The reaction H(g) + H* → H2(g) (abstraction by a radical) at a surface Si atom at a step's edge on 4H-SiC(000$\bar{1}$) with bilayer steps and an adsorbed H layer (surface cell area 2.62 nm²) was studied in r2SCAN+rVV10 (remark: not checked against measurements), where its reaction energy excluding product desorption (separated reactants to adsorbed products) equals -0.83 eV and its energy required to desorb the gaseous product equals 0.06 eV.
Within PBEsol ΔSCF on r2SCAN+rVV10 geometries, a Si atom (bonded to N and 3 C) of intact adsorbed trimethyl(pyrrolidino)silane on bare W(110) (coverage 0.88 per nm²) (remark: not checked against measurements; the hole is probably overscreened in this small cell) is found to have a core-level Si 2p3/2 binding-energy shift (relative to Si bonded to N and 3 C in gaseous SiMe3(NC4H8), after adding the adsorbate-free surface's work function) of 0.39 eV.
the gas-phase oxidative addition of Si$_2$H$_6$ to RhH(PF$_3$)$_3$ to form RhH(SiH$_3$)$_2$(PF$_3$)$_3$ was studied in ωB97X-D3(BJ), where its d(Si–Si) of the cleaved bond in the product equals 3.00 Å, its bond order (Mayer) of the cleaved silicon–silicon bond in the reaction product equals 0.14, its product Rh-Si bond length, shorter new bond equals 2.39 Å, its Mayer bond order, Rh–Si (shorter new bond, product) equals 0.79, its longer new Rh-Si bond length in the product equals 2.40 Å and its Mayer BO of the longer new Rh-Si bond in the product equals 0.81.
Within r2SCAN with semicore states, an O atom (bonded to 3 Ga at 1.83 to 1.89 Å) in amorphous In-Ga-Zn oxide (In:Ga:Zn = 2:3:1) (defect-free, quenched sample 8) (remark: such values missed their lab check; a learned potential made the glass) is found to have a ¹⁷O NMR quadrupolar coupling parameter C_Q of 5.84 MHz.
Within RPBE//rev-vdW-DF2, the reaction AlH3Cl* → AlH3* + Cl* on Al-terminated D023-ZrAl3(110) (remark: this method puts whole depositions too far uphill) is found to have a reaction energy with each species adsorbed separately of -0.37 eV.
Within r2SCAN-D4/SMD//B3LYP-D4, aqueous-phase Si–N bond cleavage by H2O in the silicon nitride model cluster SiF$_3$-N(SiH$_3$)$_2$ (microsolvated by 4 additional waters, in pure water, associative channel) (remark: this method missed its lab check; no saddle was found, so a constrained structure stands in for it) is found to have a Gibbs free energy change at 25 °C from the separated reactants to transition state 1 (Si-O bond-forming step) of 30.7 kJ/mol.
A Ga atom (bonded to 4 O; 2.88 Å from the defect) at interstitial H (charge -1; as H on metal; nearest metals Ga at 1.6 Å, Zn at 2.1 Å, Ga at 2.3 Å, Ga at 2.9 Å and Ga at 3.1 Å) in amorphous Ga-Zn-O with Ga:Zn = 2:1 was studied in LAK on r2SCAN geometries (remark: such values missed their lab check; a learned potential made the glass; usually not the lowest form at this charge; includes a lasting rearrangement of the glass), where its ⁷¹Ga NMR quadrupolar coupling parameter C_Q equals 17.9 MHz.
a •As≡Ga2Al dangling bond with an added H, near the Al$_2$O$_3$/GaAs(001) interface with As termination (in the GaAs layer, 1.0 Å from its lower arsenic-terminated (001) boundary with Al$_2$O$_3$ (interface 2)) was studied in HSE06 (remark: one site in one model; a lower structure may be missing; not checked against measurements), where its E$_b$,H (positive if bound) w.r.t. interstitial H 7.3 Å into GaAs at E$_F$ = E$_V$(GaAs) equals 0.04 eV, its H binding energy, interstitial reference 7.3 Å into the GaAs (positive = bound), E$_F$ at the GaAs midgap equals 0.92 eV and its energy to release H into an interstitial site 7.3 Å into GaAs, Fermi level at the GaAs conduction-band minimum equals 1.02 eV.
a bilayer of boron phosphide on WSSe (Se-W-S from the bottom) in AbA Ca stacking (sites lettered from the bottom, anions in capitals, strained to a common lattice) was studied in HSE06-D3(BJ) on r2SCAN+rVV10 geometries (remark: not checked against measurements), where its change in electrostatic potential from the bottom vacuum to the top vacuum equals -643.0 mV.
Within r2SCAN with semicore states, an O atom (bonded to 4 Zn at 1.93 to 1.99 Å) in amorphous Ga-Zn-O with Ga:Zn = 1:2 (defect-free quenched configuration #3) (remark: such values missed their lab check; a learned potential made the glass) is found to have a ¹⁷O NMR quadrupolar coupling parameter C_Q of -2.21 MHz.
Within rev-vdW-DF2, the dissociation of adsorbed Al(CH$_3$)$_2$Cl into adsorbed Al(CH$_3$)Cl and CH$_3$ on the Al/Ni-terminated NiAl(110) surface bearing 1.2 N,N'-diisopropylacetamidinate (iPr-amd) per nm² (1.64 nm² cell, iPr-amd: N,N'-diisopropylacetamidinate) (remark: this method missed its lab check on clean surfaces' barriers; the barrier may be too high, as the path starts above the reactants' lowest state; the saddle has no imaginary mode on a rigid slab) is found to have an activation barrier relative to the adsorbed reactant of 0.43 eV and an E$_{TS}$ − E(gas-phase reactant) of -0.49 eV.
Within transition-state theory on HSE06-D3(BJ)//r2SCAN+rVV10, the etch step (*Si)2(*SiF)SiF → the surface without it + SiF2(g) (SiF2 leaving, with its neighbour's F; biaxially strained by +2%) on (2×1)-reconstructed Si(100) surface with each dimer atom capped by a single F (1.23 nm² supercell) (remark: r2SCAN+rVV10 missed its lab check on barriers; for the first to leave a perfect terrace; the products lie above the transition state) is found to have a log10 of the barrier-crossing rate constant in s⁻¹ at 25 °C of -64.4, a log10 of the barrier-crossing rate constant in s⁻¹ at 250 °C of -29.9 and a log10 of the barrier-crossing rate constant in s⁻¹ at 600 °C of -11.5.